{"compound": "LiIn", "space_group": "Fd3̄m, No. 227", "method": "r2SCAN", "remark": "the lattice has imaginary phonons at 295 K in one or more functionals", "unit-cell edge length a [Å]": 6.828, "lab value": "a = 6.781 Å (NaTl type, powder, 200 K, X-ray Guinier diffraction)"}
{"compound": "bare (111) face of copper", "system": "bis(cyclopentadienyl)ruthenium adsorbed on a full inhibitor layer of pyridine (bound by pyridine → C5H4N* + ½ H2; 4.7 per nm²), 1.48 nm² surface unit cell, gas-phase pressure of 10 Pa", "method": "transition-state theory on rev-vdW-DF2//r2SCAN+rVV10", "remark": "not checked against measurements; with estimated vibrations", "log10 θ_eq of the intact molecule at 250 °C, neglecting reactions": -8.2}
{"compound": "molecular O₂ interstitial defect in amorphous InZnO (In/Zn = 2/1)", "system": "adjacent to a void, where the charge 0 state is a triplet O₂ molecule with one O bound to In (2.56 Å) and one bound to no metal", "method": "HISS", "remark": "a learned potential made the glass; not checked against measurements, and a related check on crystals missed; one site in one model", "effective U of the defect [eV]": -0.17}
{"compound": "bare TiN(100)", "system": "reaction [C4H9S]* + TiCl4 → Cl* + [C4H9S]TiCl3 at a full inhibitor layer of butanethiol (bound by BuSH → C4H9S* + ½ H2; 5.6 per nm²), less one molecule per cell,, 1.78 nm² cell, gas at 10 Pa", "method": "transition-state theory on rev-vdW-DF2//r2SCAN+rVV10", "remark": "not checked against measurements; from a constrained structure, not a true saddle; the reference layer relaxed to a lower form; with estimated vibrations", "log10 of the reactive uptake coefficient at 250 °C": -14.4}
{"compound": "single In-for-Ni substitution (site depth 3.8 Å) in Ni-terminated δ-Ni₂Si(100)", "system": "shortest axis b, longest axis c, indium relaxes out of the lattice site", "method": "BEEF-vdW on rescaled rev-vdW-DF2 geometries", "remark": "the same calculation in rev-vdW-DF2 missed its lab check on pure metals; the clean slab may be magnetic; a host atom moved far off its site", "energy to replace one nickel atom with indium, referred to gaseous InH₃ less 3/2 H₂ and to ferromagnetic solid nickel [eV]": 0.67}
{"compound": "the reactant complex of the gas-phase oxidative addition RhCl(CO)2 + SiH2Cl2 → Rh(SiH2Cl)Cl2(CO)2", "system": "singlet", "method": "ωB97X-D3(BJ)", "silicon–chlorine distance for the bond that the reaction cleaves [Å]": 2.06, "Mayer bond order of the Si–Cl bond broken in the reaction": 1.14, "distance between the Rh and Si atoms that become bonded in the reaction [Å]": 2.31, "Mayer bond order (MBO) of the Rh–Si bond created during the reaction": 0.81, "distance between the Rh and Cl atoms that become bonded in the reaction [Å]": 3.55, "Mayer bond order (MBO) of the Rh–Cl bond created during the reaction": 0.03}
{"compound": "free pair of neutral chlorine and cadmium atoms", "system": "energy: CM frame, scattering: classical, potential: repulsive part, state: lowest found", "method": "scalar-relativistic LDA", "remark": "not checked against measurements; the basis may hold a barely bound electron too tightly", "momentum transfer cross-section σ_mt at a collision energy of 3000 eV [Å²]": 0.634}
{"compound": "4H-carborundum", "system": "vacancy on the Si sublattice neighboring a substitutional O impurity at the C site, 4H polytype, charge -1, spin 1/2, on the hexagonal site of C and the quasi-cubic site of Si, about C1 symmetry, nucleus: Si with 4 C at 1.84 to 1.90 Å, 1.84 Å from the atom with the most spin", "method": "DD-PBE0 on HSE06 geometries", "atomic spin population (Voronoi partitioning) [electrons]": 0.016}
{"compound": "clean (101̄0)-oriented GaN surface", "system": "surface Ga atom (bonded to 3 N, and to N of the adsorbate; level with the adsorbate-free surface's top heavy atom; Ga-N 1.92 to 1.95 Å, Ga-adsorbate N 2.02 Å; one of 2 alike) beside the adsorbed product of the step Hf(NMe2)4 → Hf(NMe2)3* + NMe2*, areal coverage of 1.01 per square nanometer", "method": "r2SCAN on r2SCAN+rVV10 geometries", "remark": "the product may have lower forms", "ground-state partial charge on Ga from Bader analysis [e]": 1.60, "Q_Bader of Ga (final state, incl. core-hole charge) [e]": 1.90, "spread of the Ga 2p3/2 initial-state shifts across like atoms (highest minus lowest) [eV]": 0.28}
{"compound": "a free-standing (001) film of 6 cation layers cut from monoclinic (P21/c) ZrO2", "system": "with 1 × (O added as a peroxide) on each face per 27 Å² cell", "method": "r2SCAN on r2SCAN+rVV10 geometries", "remark": "not checked against measurements", "surface energy (mean of both faces, relative to the crystal and free O2 at 0 K) [J/m2]": 1.6, "relative energy (references: bulk monoclinic P21/c and free O₂, 0 K) [meV per cation]": 457.3, "chemisorption energy per O from O₂ as a peroxo species on the bare film (negative when favoured) [eV]": 0.097, "magnitude of the vacuum potential step across the slab [eV]": 0.01}
{"compound": "InGaZnO₄ (amorphous, quench rate = 3 K/ps)", "system": "O atom (of a hydroxyl; neighbours Zn at 2.02 Å (which has 4 O), Ga at 2.16 Å (5 O), In at 2.32 Å (6 O); H at 0.991 Å; 0.99 Å from the defect) at interstitial H (charge +1; as a hydroxyl; nearest metals Zn at 2.4 Å, Zn at 2.5 Å, In at 2.6 Å, Ga at 2.9 Å and In at 3.0 Å)", "method": "r2SCAN", "remark": "not checked against measurements; a learned potential made the glass; includes a lasting rearrangement of the glass; without the cell's charged background, about 0.2 eV higher per unit of positive charge; with the core hole its sign may differ", "initial-state O 1s core-level binding energy shift relative to the O average in the defect-free film [eV]": 0.67, "O 1s binding energy shift in the initial-state approximation, relative to the same atom without the defect [eV]": 0.69}
{"compound": "breakdown of AlH(CH₃)₂Br already adsorbed on Al/Sc-terminated Al₃Sc(111) into AlH(CH₃)Br* and CH₃*", "method": "RPBE//rev-vdW-DF2", "remark": "this method puts whole depositions too far uphill", "reaction energy at infinite separation of the adsorbed species [eV]": 0.08}
{"compound": "bare C54-TiSi2(001)", "system": "reaction [C5H4N]* + HfCl4 → Cl* + [C5H4N]HfCl3* at a full inhibitor layer of pyridine (bound by pyridine → C5H4N* + H*; 3.8 per nm²), less one molecule per cell,, 1.57 nm² cell", "method": "r2SCAN+rVV10", "remark": "not checked against measurements; the slab has a lower form", "energy of the adsorbed products relative to the separated reactants [eV]": -0.07}
{"compound": "free pair of neutral argon and copper atoms", "system": "lowest electronic state found, unrestricted calculation", "method": "scalar-relativistic r2SCAN", "mean-square total spin ⟨S²⟩ at a distance of 0.2 Å": 3.76, "mean-square total spin ⟨S²⟩ at a distance of 0.25 Å": 0.75, "mean-square total spin ⟨S²⟩ at a distance of 0.3 Å": 0.76, "mean-square total spin ⟨S²⟩ at a distance of 0.35 Å": 0.76, "mean-square total spin ⟨S²⟩ at a distance of 0.4 Å": 3.75, "mean-square total spin ⟨S²⟩ at a distance of 0.45 Å": 3.75}
{"compound": "removal of one neutral chlorine atom from gaseous InClI⁻ to leave InI⁻", "method": "ωB97M-V//ωB97X-D3(BJ)", "remark": "not checked against measurements", "dissociation energy at 0 K [eV]": 4.66}
{"compound": "Si(110) (rest of the surface covered with H)", "system": "reaction AsH2* + H* → AsH* + H2(g) (elimination from an adsorbed fragment; the group's H leaves with the other site's H) at two bonded surface atoms (Si-AsH2 and Si-H), simulation box cross-sectional area: 1.25 nm2", "method": "r2SCAN+rVV10", "H-H distance at the transition state (a bond that the reaction forms) [Å]": 0.79, "TS bond length of the scissile As-H bond [Å]": 2.44, "TS bond length of the scissile Si-H bond [Å]": 2.33, "lower bound on the imaginary frequency of the transition state [cm^-1]": 318}